## K3CdCr2Cl9 (P-3m1)
HSE06 results
calculated Eg^dir: 1.43 eV